DFT results

crystal	symmetry	method	remark	alloy formation enthalpy from the Pm$\bar{3}$m parent compounds TiOs and ZrOs [meV/atom]
Os$_3$Ti$_2$Zr	P$\bar{3}$m1	r2SCAN	doubtful: it includes the strain energy of another functional's geometry	53.75